Simulation summary

When the band of the O-H stretch of hydrogen-bonded OH bonded to La and Si (one mode per cell) at the reacting site after the step La-O-H* + HfCl4 → La-O-HfCl3* + HCl (earlier: LaCp3 binds at O-H and loses Cp as CpH, then H2O replaces the grafted group's Cp with OH, releasing CpH (twice)) on α-cristobalite SiO2(101) with 4.9 single silanols per nm² (1.6 nm² cell) is calculated with rev-vdW-DF2 (remark: the product may have lower forms), the average interatomic distance in the bonds that stretch is 1.011 angstrom.